- HfZr3Ni2Ge2Si2 (space group Cm), at 2.5 GPa: OFR2 electronic DOS in a window of about ±0.2 eV centered on the Fermi energy 0.567 states/eV per atom
- Co3CuAl4 (space group P2/m, monoclinic), +3.6% uniaxial deformation along [001], cell otherwise fixed: r²SCAN mean nearest-neighbor separation 2.456 angstrom, smallest first-neighbour distance of cobalt 2.440 angstrom, first-shell Co bond distance (max.) 2.949 angstrom
- RuIn3 (space group P42/mnm): HSE06 calculated band-gap energy 0.54 eV
- RuCo3Ni3 (space group R3m, rhombohedral), +0.75% biaxial strain parallel to (0001): r²SCAN average volume per atom 11.4 A^3/atom
- HfZrB (space group C2/m, monoclinic): r²SCAN density 9.329 g cm⁻³, mean nearest-neighbor separation 2.472 angstrom
- PbB2SnO6 (space group R-3, rhombohedral): LAK electron band mass 0.52 mₑ
- alpha-Mg2C3: revTPSS (remark: doubtful) harmonic average of the effective mass of holes over crystal directions 1.229 mₑ
- RbPbP (space group P6_3mc, hexagonal): GGA-PBEsol formation enthalpy -0.26 eV/atom
- Ni2Co7 (space group Immm, orthorhombic), +1% biaxial strain parallel to (100): MEAM (force field) E_strain 2.377 meV/atom, average in-plane stress (tensile positive) 3.408 GPa
- KInSe2 (space group R-3m, rhombohedral): mBEEF harmonic average of the effective mass of holes over crystal directions 0.632 mₑ
- Pb2FeH6 (space group Fm-3m): LDA electron band mass 0.43 mₑ
- TiNbAl6 (space group Cmme, orthorhombic): r2SCAN-L average volume per atom 15.6 A^3/atom